Calculated properties

With RPBE on r²SCAN+rVV10 geometries, we obtain for Cs adatom on free-standing 1H-MoSe2 monolayer with a MoSe_6 vacancy, one Mo removed with all six nearest Se (remark: the same calculation in r2SCAN+rVV10 missed its lab check; the empty opening is metastable) a binding energy (at its deepest site, against the free atom, positive if bound) of 3.10 eV, an energy relative to the free atom (at the transition state for passing through) of -1.59 eV, an energy relative to an adatom on the pristine sheet (at its deepest site) of -2.10 eV and an energy relative to an adatom on the pristine sheet (at the transition state for passing through) of -0.59 eV.
With DFT (r2SCAN), we obtain for O on N's site at the coherent twin boundary through the cations on (111) in ZrN (space group Fm-3m) a Bader charge of O (on the site nearest the fault plane) of -1.50 e, a distance from O to its nearest atom (on the site nearest the fault plane) of 2.332 Å, a Bader charge of O (far from the fault) of -1.52 e, a distance from O to its nearest atom (far from the fault) of 2.376 Å and a relaxation volume (far from the fault) of 0.4 Å³.
With hybrid DFT (HSE06), we obtain for a pair made of substitutional N on the O site and substitutional Hf on the Y site in cubic Y2O3 (space group Ia-3) (charge +1, spin 1/2, on the Y site with 6 O at a mean 2.28 Å, about C1 symmetry, nucleus: Hf with 5 O at 2.10 to 2.18 Å and 1 N at 2.14 Å, part of the defect, 2.14 Å from the atom with the most spin) (remark: the isotropic part lacks core polarization) an isotropic ¹⁷⁷Hf hyperfine coupling a of -30.6 MHz and an axial ¹⁷⁷Hf hyperfine coupling b (A∥ = a + 2b) of -0.57 MHz.
Calculations on an O atom (neighbours Ga at 1.84 Å (which has 4 O), Ga at 1.87 Å (4 O), Ga at 1.88 Å (4 O)) in amorphous ternary oxide containing gallium and zinc in a mole ratio of 2 to 1 (defect-free, quenched sample 1, 1 eV broadening, energy scale calibrated to ZnO's measured peak) with r²SCAN with a full core hole (remark: not checked against measurements; a learned potential made the glass) yield a peak cross-section of the O K-edge absorption (1st of 3 peaks) of 1.38 Mb, a peak cross-section of the O K-edge absorption (2nd of 3 peaks) of 1.14 Mb and a peak cross-section of the O K-edge absorption (3rd of 3 peaks) of 0.47 Mb.
Calculations on the gas-phase dissociative electron attachment e⁻ + GaMePh → GaPh + CH3⁻ with CCSD(T)//ωB97X-D3(BJ) (remark: not checked against measurements) yield a thermochemical threshold energy at 0 K of 1.33 eV.
Calculations on a perovskite cell of 8 BaTiO3 units with co-substitution of 4 Ba by La and 4 Ti by Sc (one quasi-random cell, stress-free, space group Cc, pseudocubic axes a ≤ b ≤ c, single domain at 0 K and fixed strain) with r²SCAN+rVV10 with PBEsol's Born charges and ε∞ (remark: this method missed its lab check; the cell is polar, so this may be a frozen ferroelectric's response) yield a mean static permittivity of 49.4, a static permittivity along a of 50.9, a static permittivity along b of 50.9 and a static permittivity along c of 46.3.
With transition-state theory with Eckart tunneling on PBE0-D3(BJ)//ωB97X-D3(BJ), we obtain for the gas-phase protolysis W(CH3)5Cl + HCl → W(CH3)4Cl2 + CH4 (remark: the same calculation in ωB97M-V missed its lab check on rates) a log10 of the rate constant in cm³ molecule⁻¹ s⁻¹ (100 °C, high-pressure limit) of -19.7, a log10 of the rate constant in cm³ molecule⁻¹ s⁻¹ (200 °C, high-pressure limit) of -18.6, a log10 of the rate constant in cm³ molecule⁻¹ s⁻¹ (300 °C, high-pressure limit) of -17.8 and a log10 of the rate constant in cm³ molecule⁻¹ s⁻¹ (400 °C, high-pressure limit) of -17.2.
Calculations on the aqueous cleavage of the Si-Ge bond of Si(OH)-Ge at a corner of a ten-atom cage cut from silicon and capped with H, as on a (111) face, with Si elsewhere (a cluster model of SiGe) by water (3 further explicit waters, in pure water, direct path with no adduct) with ωB97M-V/SMD//B3LYP-D4 (remark: this method missed its lab check; in ωB97M-V/SMD it lies below a neighboring minimum, so is no barrier from that side) yield a Gibbs energy of the first transition state relative to the separated reactants (Si-O forms, Si-Ge breaks and H transfer, 25 °C) of 63.7 kJ/mol.
With r²SCAN-D4/SMD//B3LYP-D4 with no outer waters and a literature proton hydration energy, we obtain for the aqueous equilibrium [Ce(C6H4O2)2(H2O)4]⁻ ⇌ [Ce(C6H4O2)2(OH)(H2O)]²⁻ + 2 H2O + H⁺ (ligand, in any protonation state: catecholate) (remark: the same calculation in ωB97M-V/SMD missed its lab check; the method's mean absolute error on like measurements is 4.0 log units; Ce's f orbital was held fixed, which can move it by several kJ/mol) a pKa at 25 °C of 12.9.
Calculations on a pair made of substitutional Se and substitutional Au in diamond cubic Si (charge +2, spin 1/2, about Cs symmetry, nucleus: Si with 3 Si at 2.32 to 2.35 Å and 1 Au at 2.41 Å, with the most spin) with hybrid DFT (HSE06) yield a net spin on the atom (in its Voronoi cell) of 0.238 electrons, a net s spin on the atom (in its PAW sphere) of 0.009 electrons, a net p spin on the atom (in its PAW sphere) of 0.095 electrons and a net d spin on the atom (in its PAW sphere) of 0.001 electrons.
With HSE06 on r²SCAN geometries, we obtain for a Ga atom (bonded to 6 O at 1.92 to 2.13 Å) in a-InGaZnO4 (cooling rate 3 K/ps) (defect-free, quenched sample 6) (remark: such values missed their lab check; a learned potential made the glass) a quadrupole coupling C_Q of ⁷¹Ga of 13.9 MHz.
Calculations on atomic H adsorbed on Mo(110) precovered with 5.3 I per nm² (1.12 nm² cell) with rev-vdW-DF2 yield a shortest bond from adsorbate H to surface Mo of 1.88 Å.